Simulation summary

Calculations on interstitial Cu in Li8PbHg4Sn3Te16 (space group P-4) with r²SCAN+rVV10 yield a ΔM_tot of the cell on adding one Cu atom of 0.00 Bohr magnetons.
Calculations on a copper interstitial in monoclinic Cd3 Se1 Te2 (space group Cc, No. 9) with r²SCAN+rVV10 yield a ΔM_tot of the cell on adding one Cu atom of 0.00 Bohr magnetons.